Q: What does LAK on r²SCAN geometries give for a Zn atom (bonded to 4 O; 3.40 Å from the defect) at interstitial H (charge +1; as a hydroxyl; nearest metals Zn at 2.5 Å, In at 2.6 Å, Zn at 2.6 Å, Zn at 2.6 Å and In at 3.0 Å) in amorphous oxide of In and Zn in the atomic ratio 1:2 (remark: such values missed their lab check; a learned potential made the glass; includes a lasting rearrangement of the glass)?
A: The ⁶⁷Zn quadrupole coupling constant (C_Q) is 19.8 MHz.

Q: What does HSE06 on r²SCAN geometries give for a Zn atom (bonded to 4 O at 1.92 to 2.03 Å) (the highest in coupling of 3 such) in amorphous oxide of In and Zn in the atomic ratio 1:1 (defect-free, quenched sample 7) (remark: such values missed their lab check; a learned potential made the glass)?
A: The ⁶⁷Zn quadrupole coupling constant (C_Q) is 21.0 MHz.

Task: estimate the HSE06 on r²SCAN geometries result for a Zn atom (bonded to 5 O; 3.83 Å from the defect) at an O vacancy (charge +2; the missing O was bonded to 1 In, 2 Ga and 1 Zn; nearest metals Zn at 2.4 Å, Ga at 2.5 Å, In at 2.8 Å, Ga at 2.9 Å and Ga at 3.5 Å) in amorphous InGaZnO_x (In/Ga/Zn molar ratio 3/2/1) (remark: such values missed their lab check; a learned potential made the glass).
Answer: ⁶⁷Zn quadrupole coupling constant (C_Q) 12.9 MHz

Q: What does DFT (r2SCAN) give for a Zn atom (bonded to 4 O; 3.91 Å from the defect) at an O vacancy holding two H (charge +2; as one H on metal and a hydroxyl; the missing O was bonded to 1 Ga and 3 Zn; nearest metals Zn at 1.7 Å, Zn at 2.0 Å, Zn at 2.9 Å, Ga at 3.0 Å and Zn at 3.1 Å) in amorphous oxide of Ga and Zn in the atomic ratio 1:2 (remark: such values missed their lab check; a learned potential made the glass; includes a lasting rearrangement of the glass)?
A: The ⁶⁷Zn quadrupole coupling constant (C_Q) is 17.1 MHz and the quadrupolar asymmetry parameter ηQ is 0.48.

Task: estimate the HSE06 on r²SCAN geometries result for a Zn atom (bonded to 4 O; 2.18 Å from the defect) at an O vacancy (charge +2; the missing O was bonded to 3 In and 1 Zn; nearest metals Zn at 2.2 Å, In at 2.4 Å, In at 2.5 Å, In at 2.6 Å and In at 3.0 Å) in amorphous InGaZnO_x (In/Ga/Zn molar ratio 5/1/3) (remark: such values missed their lab check; a learned potential made the glass).
Answer: ⁶⁷Zn quadrupole coupling constant (C_Q) 44.4 MHz

Q: What does DFT (r2SCAN) give for a Zn atom (bonded to 4 O at 1.94 to 2.04 Å) (the lower in coupling of 2 such) in amorphous oxide of Ga and Zn in the atomic ratio 1:5 (defect-free, quenched sample 6) (remark: such values missed their lab check; a learned potential made the glass)?
A: The ⁶⁷Zn quadrupole coupling constant (C_Q) is -14.0 MHz and the quadrupolar asymmetry parameter ηQ is 0.70.

Q: What does HSE06 on r²SCAN geometries give for a Zn atom (bonded to 4 O at 1.93 to 1.99 Å) (the lower in coupling of 2 such) in amorphous oxide of In and Zn in the atomic ratio 1:5 (defect-free, quenched sample 4) (remark: such values missed their lab check; a learned potential made the glass)?
A: The ⁶⁷Zn quadrupole coupling constant (C_Q) is -18.9 MHz.

Q: What does HSE06 on r²SCAN geometries give for a Zn atom (bonded to 4 O; 3.37 Å from the defect) at an O vacancy (charge +2; the missing O was bonded to 3 Ga; nearest metals Ga at 2.5 Å, Ga at 3.3 Å, Zn at 3.3 Å, Zn at 3.4 Å and Ga at 3.5 Å) in amorphous oxide of Ga and Zn in the atomic ratio 2:1 (remark: such values missed their lab check; a learned potential made the glass; includes a lasting rearrangement of the glass; the sign means little, as η is near 1)?
A: The ⁶⁷Zn quadrupole coupling constant (C_Q) is -15.7 MHz.

Task: estimate the DFT (r2SCAN) result for a Zn atom (bonded to 4 O; 3.16 Å from the defect) at interstitial H (charge -1; as a hydroxyl; nearest metals Zn at 2.5 Å, Zn at 2.6 Å, Zn at 3.0 Å, Ga at 3.0 Å and Zn at 3.2 Å) in amorphous oxide of Ga and Zn in the atomic ratio 1:1 (remark: such values missed their lab check; a learned potential made the glass; metals trap two of the electrons).
Answer: ⁶⁷Zn quadrupole coupling constant (C_Q) 24.5 MHz and quadrupolar asymmetry parameter ηQ 0.54

Q: What does DFT (r2SCAN) give for a Zn atom (bonded to 4 O; 3.54 Å from the defect) at an O vacancy holding one H (charge -1; as H on metal; the missing O was bonded to 1 In and 3 Zn; nearest metals Zn at 1.3 Å, In at 2.0 Å, Zn at 2.1 Å, Zn at 2.3 Å and Zn at 3.1 Å) in amorphous In-Zn oxide (In:Zn = 1:3) (remark: such values missed their lab check; a learned potential made the glass; it may ionize in a larger cell; metals trap two of the electrons, and in HSE06 such forms are almost never as stable as charge +1)?
A: The ⁶⁷Zn quadrupole coupling constant (C_Q) is 17.2 MHz and the quadrupolar asymmetry parameter ηQ is 0.40.

Q: What does LAK on r²SCAN geometries give for a Zn atom (bonded to 4 O; 3.52 Å from the defect) at an O vacancy holding one H (charge -1; as H on metal; the missing O was bonded to 1 In, 1 Ga and 2 Zn; nearest metals In at 2.0 Å, Zn at 2.0 Å, Zn at 2.1 Å, Ga at 2.2 Å and Zn at 3.4 Å) in amorphous InGaZnO_x (In/Ga/Zn molar ratio 1/1/2) (remark: such values missed their lab check; a learned potential made the glass; metals trap two of the electrons, and in HSE06 such forms are almost never as stable as charge +1)?
A: The ⁶⁷Zn quadrupole coupling constant (C_Q) is 16.3 MHz.

Task: estimate the DFT (r2SCAN) result for a Zn atom (bonded to 4 O; 3.70 Å from the defect) at an O vacancy (charge 0; the missing O was bonded to 2 In and 2 Zn; nearest metals In at 1.6 Å, Zn at 1.8 Å, In at 2.3 Å, Zn at 2.5 Å and Zn at 3.4 Å) in amorphous InGaZnO_x (In/Ga/Zn molar ratio 2/1/3) (remark: such values missed their lab check; a learned potential made the glass).
Answer: ⁶⁷Zn quadrupole coupling constant (C_Q) 17.7 MHz and quadrupolar asymmetry parameter ηQ 0.74

Task: estimate the HSE06 on r²SCAN geometries result for a Zn atom (bonded to 4 O; 3.19 Å from the defect) at an O vacancy (charge +2; the missing O was bonded to 1 Ga and 3 Zn; nearest metals Zn at 2.3 Å, Zn at 2.5 Å, Zn at 2.6 Å, Ga at 2.8 Å and Zn at 3.2 Å) in amorphous InGaZnO_x (In/Ga/Zn molar ratio 1/3/6) (remark: such values missed their lab check; a learned potential made the glass; includes a lasting rearrangement of the glass).
Answer: ⁶⁷Zn quadrupole coupling constant (C_Q) 21.0 MHz

Task: estimate the DFT (r2SCAN) result for a Zn atom (bonded to 4 O; 3.93 Å from the defect) at an O vacancy (charge 0; the missing O was bonded to 3 Ga; nearest metals Ga at 1.5 Å, Ga at 1.6 Å, Ga at 2.1 Å, Ga at 3.6 Å and Ga at 3.7 Å) in amorphous Ga-Zn oxide (Ga:Zn = 5:1) (remark: such values missed their lab check; a learned potential made the glass).
Answer: ⁶⁷Zn quadrupole coupling constant (C_Q) 43.4 MHz and quadrupolar asymmetry parameter ηQ 0.71

Task: estimate the DFT (r2SCAN) result for a Zn atom (bonded to 4 O; 3.36 Å from the defect) at an O vacancy with one H 2.1 Å away (charge -1; as H on metal; the missing O was bonded to 2 Ga and 1 Zn; the metals nearest to the vacant site are Ga at 1.6 Å, Zn at 1.9 Å, Ga at 1.9 Å, Ga at 2.7 Å and Zn at 3.4 Å) in amorphous In-Ga-Zn oxide (In:Ga:Zn = 2:1:1) (remark: such values missed their lab check; a learned potential made the glass; it may ionize in a larger cell; metals trap two of the electrons, and in HSE06 such forms are almost never as stable as charge +1).
Answer: ⁶⁷Zn quadrupole coupling constant (C_Q) -7.6 MHz and quadrupolar asymmetry parameter ηQ 0.42

Task: estimate the HSE06 on r²SCAN geometries result for a Zn atom (bonded to 4 O; 2.64 Å from the defect) at an O vacancy holding one H (charge -1; as H on metal; the missing O was bonded to 2 Ga and 1 Zn; nearest metals Ga at 1.5 Å, Ga at 1.5 Å, Zn at 2.1 Å, Zn at 3.5 Å and Zn at 3.6 Å) in amorphous In-Ga-Zn oxide (In:Ga:Zn = 1:4:1) (remark: such values missed their lab check; a learned potential made the glass; metals trap two of the electrons, and in HSE06 such forms are almost never as stable as charge +1).
Answer: ⁶⁷Zn quadrupole coupling constant (C_Q) 40.2 MHz